Computed values

- one C atom on free-standing monolayer 1H-MoS2 with two S vacancies, one in each face and as close as they can be: r2SCAN+rVV10 (remark: only between two bound sites, not for getting free) ZPVE correction to the penetration barrier from the adsorption site -0.02 eV